DFT results

the reaction Ru(C2H5)Cp(CO)2* → Ru(C2H5)(CO)2* + (Cp)* on Ru(10-15) precovered with 4.1 C2H5 per nm², 1.69 nm² cell / RPBE//rev-vdW-DF2 (remark: the barrier may be far too high, as the path may not begin at the reactant's lowest pose; the saddle has no imaginary mode on a rigid slab; any barrier to entering the layer is left out; DFT didn't follow the whole path) / transition-state energy referenced to the vapor-phase reactant: 2.51 eV
splitting of surface-bound HI into hydrogen and iodine adatoms on the (110) face of molybdenum already carrying 1.7 C6H6 per square nanometer, in-plane cell area 1.75 nm² / RPBE//rev-vdW-DF2 (remark: any barrier to entering the layer is left out) / transition-state energy referenced to the vapor-phase reactant: -0.15 eV
reaction Rh(EtCp)(chd)* → Rh(cyclo[CH2CHCHCHCHCH])(EtCp)* + H* on Rh(111) precovered with 7.6 O per nm², 1.57 nm² cell, chd: 1,3-cyclohexadiene / optB88-vdW//rev-vdW-DF2 (remark: the same calculation in rev-vdW-DF2 missed its lab check on clean surfaces' barriers; the layer has a lower arrangement that the search missed; counts from the reactant's rearranged layer; the top may be too high, as its layer is in a higher form than the reactant's; the search may have missed a lower arrangement of the layer; any barrier to entering the layer is left out) / transition-state energy referenced to the vapor-phase reactant: -1.17 eV
H abstraction step Ir(N,N′-dimethylacetamidinate)(CO)2* → Ir(CH3NC(CH3)NCH2)(CO)2* + H* on iridium(111) at an Al precoverage of 11.2 nm⁻², 1.61 nm² cell, Me-amd: N,N'-dimethylacetamidinate / optB88-vdW//rev-vdW-DF2 (remark: the same calculation in rev-vdW-DF2 missed its lab check on clean surfaces' barriers; the barrier may be far too high, as the path may not begin at the reactant's lowest pose; the search may have missed a lower arrangement of the layer; only an estimate, as no saddle converged) / transition-state energy referenced to the vapor-phase reactant: -2.75 eV
reaction Si2Cl6* → SiCl2SiCl3* + Cl* on Ni-terminated δ-Ni2Si(100) (axes b < a < c) precovered with 3.8 Cl per nm², in-plane cell area 1.05 nm² / r²SCAN+rVV10//rev-vdW-DF2 (remark: the same calculation in rev-vdW-DF2 missed its lab check on clean surfaces' barriers; the layer rearranges into a higher form than its reference, and a lower one may exist; any barrier to entering the layer is left out; DFT didn't follow the whole path) / transition-state energy referenced to the vapor-phase reactant: -0.94 eV